When the recoil ejection of N from the surface of bare β-Si3N4(10-10) (kick along the outward normal to the N atom, which has 2 N-Si bonds to the surface and is outermost, 1.32 nm² cell at 0 K) is calculated with r²SCAN molecular dynamics (remark: not checked against measurements), the outward kinetic energy left to the N once it has escaped (estimated after a recoil of 10.2 eV) is 0.81 eV and the outward kinetic energy left to the N once it has escaped (estimated after a recoil of 11.4 eV) is 2.39 eV.